Computed values

r²SCAN+rVV10 run on P63/mmc YCuO2(11-20) on Pm-3m BaSnO3(100) finished: work of separation = 1.76 J/m2, shortest nearest-neighbor distance across the interface = 2.08 Å, interfacial dipole = -0.225 eV